Simulation summary

Task: estimate the HSE06 hybrid DFT result for a Na_{i} center in rutile (titania) (remark: a lower state may be missing; the host's gap is unsure; this method missed its lab check).
Answer: transition level above valence band (+1/0) 3.24 eV and transition level below conduction band (+1/0) 0.17 eV

Task: estimate the G0W0@r²SCAN + r²SCAN relaxation energies result for a C_{i} center in w-aluminum nitride (remark: a lower state may be missing; the host's gap may be too narrow; not converged with the cell's size; not checked against measurements).
Answer: transition level above valence band (+2/+1) 2.33 eV and transition level above valence band (-1/-2) 4.68 eV